DFT results

a-Si₂₄.₅Al₁₅.₇O₃₄.₇N₂₅.₁; r2SCAN with HSE06's shift (remark: a learned potential made the glass); computed Tauc gap: 5.18 eV; refractive index at 633 nm: 1.785
melt-quenched amorphous (ZrO2)0.675(Al2O3)0.199(Y2O3)0.126; r2SCAN with HSE06's shift (remark: a learned potential made the glass); computed Tauc gap: 5.37 eV; refractive index at 633 nm: 2.014
melt-quenched amorphous (Ta2O5)0.577(ZrO2)0.293(Al2O3)0.049(SiO2)0.081; r2SCAN with HSE06's shift (remark: a learned potential made the glass); computed Tauc gap: 4.72 eV; refractive index at 633 nm: 2.054
melt-quenched amorphous Ge11Sb14Te50S25 (at.%); r2SCAN with HSE06's shift (remark: a learned potential made the glass; this method failed a lab check: Tauc gap, between like materials); computed Tauc gap: 0.814 eV
melt-quenched amorphous (Ta2O5)0.8(Bi2O3)0.2; r2SCAN with HSE06's shift (remark: a learned potential made the glass); computed Tauc gap: 4.27 eV; refractive index at 633 nm: 2.171
melt-quenched amorphous (HfO2)0.7(ZnO)0.3; r2SCAN with HSE06's shift (remark: a learned potential made the glass); computed Tauc gap: 4.99 eV; refractive index at 633 nm: 2.062
melt-quenched amorphous Hf0.5Zr0.5O1.333N0.444; r2SCAN with HSE06's shift (remark: a learned potential made the glass); computed Tauc gap: 3.68 eV; refractive index at 633 nm: 2.353
melt-quenched amorphous Hf0.55Si0.45O1.263N0.491; r2SCAN with HSE06's shift (remark: a learned potential made the glass); computed Tauc gap: 4.26 eV; refractive index at 633 nm: 2.018
amorphous Hf72Si23Nb5 oxide; r2SCAN with HSE06's shift (remark: a learned potential made the glass); computed Tauc gap: 4.63 eV; refractive index at 633 nm: 1.960
melt-quenched amorphous (SiO2)0.753(ZrO2)0.124(TiO2)0.093(B2O3)0.031; r2SCAN with HSE06's shift (remark: a learned potential made the glass); computed Tauc gap: 4.99 eV; refractive index at 633 nm: 1.600
amorphous Hf83Sc17 oxide; r2SCAN with HSE06's shift (remark: a learned potential made the glass); computed Tauc gap: 5.60 eV; refractive index at 633 nm: 2.078
amorphous Ta58Bi19Ti16Ba7 oxide; r2SCAN with HSE06's shift (remark: a learned potential made the glass); computed Tauc gap: 4.29 eV; refractive index at 633 nm: 2.160
melt-quenched amorphous Ge38Te29Se33 (at.%); r2SCAN with HSE06's shift (remark: a learned potential made the glass; this method failed a lab check: Tauc gap, between like materials); computed Tauc gap: 0.784 eV
melt-quenched amorphous (Al2O3)0.6(Bi2O3)0.4; r2SCAN with HSE06's shift (remark: a learned potential made the glass); computed Tauc gap: 3.78 eV; refractive index at 633 nm: 2.068
melt-quenched amorphous Y0.7Al0.11Zr0.1Hf0.09O1.324N0.181; r2SCAN with HSE06's shift (remark: a learned potential made the glass); computed Tauc gap: 4.05 eV; refractive index at 633 nm: 2.069
amorphous Ta50La24Zr19Te7 oxide; r2SCAN with HSE06's shift (remark: a learned potential made the glass); computed Tauc gap: 4.63 eV; refractive index at 633 nm: 2.109
amorphous Ge26Te45Se29; r2SCAN with HSE06's shift (remark: a learned potential made the glass; this method failed a lab check: Tauc gap, between like materials); computed Tauc gap: 0.897 eV
melt-quenched amorphous Si25Se54S21 (at.%); r2SCAN with HSE06's shift (remark: a learned potential made the glass; this method failed a lab check: Tauc gap, between like materials); computed Tauc gap: 2.09 eV
melt-quenched amorphous Ge35As20Se45 (at.%); r2SCAN with HSE06's shift (remark: a learned potential made the glass; this method failed a lab check: Tauc gap, between like materials); computed Tauc gap: 1.08 eV
melt-quenched amorphous (Al2O3)0.282(ZrO2)0.321(MgO)0.282(HfO2)0.115; r2SCAN with HSE06's shift (remark: a learned potential made the glass); computed Tauc gap: 5.44 eV; refractive index at 633 nm: 1.878
melt-quenched amorphous (Ta2O5)0.301(ZrO2)0.601(Y2O3)0.098; r2SCAN with HSE06's shift (remark: a learned potential made the glass); computed Tauc gap: 4.88 eV; refractive index at 633 nm: 2.139
melt-quenched amorphous (Y2O3)0.515(TiO2)0.485; r2SCAN with HSE06's shift (remark: a learned potential made the glass); computed Tauc gap: 4.57 eV; refractive index at 633 nm: 2.107
melt-quenched amorphous (SnO2)0.734(Al2O3)0.196(Ga2O3)0.07; r2SCAN with HSE06's shift (remark: a learned potential made the glass); computed Tauc gap: 2.96 eV; refractive index at 633 nm: 1.937
a-Ga₁₈.₃In₁₀.₇Sn₉.₂O₆₁.₈; r2SCAN with HSE06's shift (remark: a learned potential made the glass); computed Tauc gap: 2.39 eV; refractive index at 633 nm: 2.027